DFT results

RPBE//r2SCAN+rVV10 run on clean Ru(0001) surface, reaction C3H7O* → C3H6 + O* + H* at a full inhibitor layer of isopropanol (bound by iPrOH → C3H7O* + ½ H2; 3.8 per nm²), 1.57 nm² cell (remark: r2SCAN+rVV10 missed its lab check on layers' densities and losses; the saddle may be that of another motion) finished: E_a = 1.05 eV
rev-vdW-DF2//r2SCAN+rVV10 run on (110) face of silicon capped with chlorine atoms, reaction P(SiH3)3(g) + Cl* → P(SiH3)2* + SiH3Cl(g) (exchange with a surface group; the two bonds swap partners) at a surface Si atom, 1.25 nm² cell (remark: not checked against measurements; includes the strain of a crowded layer; the saddle may be that of another motion) finished: E_a (relative to the adsorbed state) = 3.25 eV, relative energy of the transition state (zero = separated reactants) = 2.85 eV, energy barrier of the reverse surface reaction, from adsorbed products = 2.64 eV, max(E_j − E_i) over all states i and later states j of the reaction path, including the desorbed state = 3.25 eV
rev-vdW-DF2//r2SCAN+rVV10 run on α-cristobalite SiO2(101) with 4.9 single silanols per nm², reaction O-H* + Si2H6 → O-SiH3* + SiH4 (first ligand exchange), 1.63 nm² cell (remark: r2SCAN+rVV10 missed its lab check on barriers; a lower path may exist) finished: E_a (relative to the adsorbed state) = 1.70 eV, relative energy of the transition state (zero = separated reactants) = 1.40 eV, energy barrier of the reverse surface reaction, from adsorbed products = 2.55 eV, max(E_j − E_i) over all states i and later states j of the reaction path, including the desorbed state = 1.70 eV
rev-vdW-DF2//r2SCAN+rVV10 run on clean W(110) surface, reaction MoCl5 → MoCl4* + Cl* at a full inhibitor layer of butyltrihydroxysilane (bound by Si(nBu)(OH)3 → SiC4H11O3* + ½ H2; 5.4 per nm²), 1.48 nm² cell (remark: not checked against measurements; from a constrained structure, not a true saddle; the adsorbed precursor is ionized, so this holds only at about one per cell; the inhibitors move aside, over an unknown barrier) finished: activation energy E_a referenced to the adsorbed state = 5.75 eV
optB88-vdW//r2SCAN+rVV10 run on AlN(0001), with NH2 on three in four of the top Al atoms and NH3 on the rest, reaction Ru(C6H6)(chd) → Ru(C6H6)* + chd (Ru(C6H6)(chd) = (benzene)(1,3-cyclohexadiene)ruthenium), 1.00 nm² cell (remark: r2SCAN+rVV10 missed its lab check on barriers; a lower path may exist; a spin crossing wasn't calculated; the path was followed in a higher electronic state; the polar slab has an unscreened field) finished: activation energy E_a referenced to the adsorbed state = 2.62 eV, ΔE_TS (vs. separated reactants) = 1.87 eV
r2SCAN+rVV10 run on NH2/NH-terminated amorphous Si3N4 (4.3 NH2/nm², 4.3 NH/nm²), reaction C2H2N3* + H* → triazole at a full inhibitor layer of 1,2,4-triazole (bound by triazole + NH2* → C2H2N3* + NH3; 3.4 per nm²), 1.16 nm² cell (remark: this method missed its lab check on layers' densities and losses; a higher saddle may lie on the way; its edge-sharing tetrahedra may be unusually reactive; one patch of a glass that a learned potential made; the slab has a lower form) finished: E_a = 1.73 eV
HSE06-D3(BJ)//r2SCAN+rVV10 with a ωB97M-V cluster correction run on dimerized Ge(100)-(2×1) with one terminal Ge-Cl bond per dimer atom, etch step (*Ge)2(*GeCl)GeCl + H2O(g) → (*Ge)2(*GeCl)Ge(OH) + HCl(g) (H2O replacing Cl), 1.28 nm² cell (remark: r2SCAN+rVV10 missed its lab check on barriers) finished: forward barrier from the adsorbed state = 0.89 eV, transition state energy E_TS referenced to the free reactants = 0.36 eV, backward activation energy E_a,b (adsorbed products as reference) = 0.00 eV, max(E_later − E_earlier) over all pairs of states on the reaction pathway, desorption included = 1.11 eV
RPBE//r2SCAN+rVV10 run on Cu(100), with half a layer of Cl in fourfold hollows (c(2×2)), reaction Cl* + H2 → H* + HCl, 1.01 nm² cell (remark: r2SCAN+rVV10 missed its lab check on barriers) finished: activation energy E_a referenced to the adsorbed state = 1.46 eV, ΔE_TS (vs. separated reactants) = 1.49 eV
RPBE//r2SCAN+rVV10 run on otherwise clean GaN(10-10), with one Al atom in the nearest like top site that isn't bonded to the site, reaction CH3* + H* → CH4(g) (recombinative desorption) at two bonded surface atoms (Ga-CH3 and N-H), 1.32 nm² cell (remark: r2SCAN+rVV10 missed its lab check on barriers) finished: E_a = 2.36 eV, energy barrier of the reverse surface reaction, from adsorbed products = 1.14 eV
HSE06-D3(BJ)//r2SCAN+rVV10 run on amorphous Al2O3 with 7.2 OH/nm², reaction C4H11O3Si* + H* → Si(nBu)(OH)3 at a full inhibitor layer of butyltrihydroxysilane (bound by Si(nBu)(OH)3 + OH* → SiC4H11O3* + H2O; 3.6 per nm²), 1.11 nm² cell (remark: r2SCAN+rVV10 missed its lab check on layers' densities and losses; one patch of a glass that a learned potential made; the slab has a lower form) finished: E_a = 0.91 eV, reaction energy excluding product desorption = 0.67 eV, energy of reaction to the separated products = 2.68 eV, by-product desorption energy = 2.00 eV
optB88-vdW//r2SCAN+rVV10 run on bare TiN(100) slab, reaction HfCl4 → HfCl3* + Cl*, 1.16 nm² cell (remark: r2SCAN+rVV10 missed its lab check on barriers) finished: activation energy E_a referenced to the adsorbed state = 1.51 eV, ΔE_TS (vs. separated reactants) = -1.84 eV
RPBE//r2SCAN+rVV10 run on bare Mo(110), reaction OMe* → H2C=O* + H* (ligand's decomposition on a metal; following MeOH → OMe* + H), 1.12 nm² cell finished: E_a = 0.98 eV, energy barrier of the reverse step = 0.66 eV
ωB97M-V//r2SCAN+rVV10 run on amorphous HfO2 with 6.7×10¹⁴ F atoms/cm², ligand transfer F* + BCl3 → Cl* + BFCl2, which hands Cl to a top Hf atom (originally bonded to 5 F and 1 O), 1.19 nm² cell (remark: r2SCAN+rVV10 missed its lab check on barriers; a higher saddle may lie on the way; a lower path may exist; much of the barrier may be the way back from a partly reacted state; one patch of a glass that a learned potential made; the barrier may be largely the molecule's release from another site; the surface is metastable, as it has a lower form) finished: activation energy E_a, referenced to the adsorbed state = 1.19 eV, apparent activation barrier relative to the separated reactants = -0.17 eV, transition-state energy relative to the adsorbed products = 0.61 eV
HSE06-D3(BJ)//r2SCAN+rVV10 run on a-Si2N2O (1.7 NH2 nm⁻², 3.4 OH nm⁻², 3.4 NH nm⁻²), etch step (*NH)(*O)SiF2 + H2O(g) → (*NH)SiF2(OH) + *OH (H2O breaking the Si-O back bond; once the site has reacted with 1 HF), at the Si that starts bonded to F at 1.58, F at 1.60, O at 1.62 and N at 1.68 Å, whose 1.62 Å bond breaks, 1.18 nm² cell (remark: r2SCAN+rVV10 missed its lab check on barriers; a higher saddle may lie on the way; its edge-sharing tetrahedra may be unusually reactive; one patch of a glass that a learned potential made; one site of one small amorphous model; the surface is metastable, as it has a lower form) finished: forward barrier from the adsorbed state = 1.70 eV, transition state energy E_TS referenced to the free reactants = 1.22 eV, E_a (reverse) = 1.06 eV
r2SCAN+rVV10 run on clean Ir(111), reaction CoCp(CO)2 → Co(C5H5)(CO)* + CO* (dissociative adsorption), 1.02 nm² cell (remark: this method missed its lab check on barriers; a lower path may exist; no saddle was found) finished: activation energy relative to the initial point of the path = 0.00 eV
r2SCAN+rVV10 run on stepped Si(001)-(2×1) (rebonded SB steps, otherwise clean), reaction CH3* + H* → CH4(g) (recombinative desorption) at the two atoms of the upper terrace's last dimer (Ge-CH3 and Ge-H), 4.73 nm² cell (remark: this method missed its lab check on barriers; a higher saddle may lie on the way; other bonds change too; the steps were kept buckled, though a level form with spins is lower in some methods; the surface rearranged as it relaxed) finished: E_a = 2.22 eV
r2SCAN on r2SCAN+rVV10 geometries run on amorphous SiBCN with 8 at.% H (Si28B24N54C8H10 model), reaction Si-C + H2 → Si-H + H-C of one molecule with one Si-C bond, at the bond with the lowest transition state found (remark: barely checked against measurements; the glass is a bond-switching model; this glass's gap and easiest reactions may be those of defects; probably about 0.2 eV too low, to judge by coupled cluster on molecules; the attacked bond doesn't fully break) finished: E_act with respect to the molecule's most favorable state next to the bond = 0.94 eV
r2SCAN+rVV10 run on H-covered 4H-SiC(0001) with bilayer steps, apart from the reacting sites, reaction SiCl2(g) → SiCl2* (addition to dangling bonds; the Si atom bridges the two sites) at two neighbouring atoms of a step's edge (bare C and bare C), 2.62 nm² cell (remark: this method missed its lab check on barriers; a lower path may exist; a spin crossing wasn't calculated; other bonds change too) finished: E_a (relative to the adsorbed state) = 0.05 eV, relative energy of the transition state (zero = separated reactants) = -2.34 eV, energy barrier of the reverse step = 0.26 eV
r2SCAN+rVV10 run on hydrogenated silicon nitride glass (SiN:H, H atomic fraction 20%) represented by Si44N62H26, reaction Si-H + HBr → Si-Br + H2 of one molecule with one Si-H bond, at the bond with the lowest transition state found (remark: barely checked against measurements; the glass is a bond-switching model; probably about 0.2 eV too low, to judge by coupled cluster on molecules; the molecule may have easier ways to react) finished: E_act with respect to the molecule's most favorable state next to the bond = 1.49 eV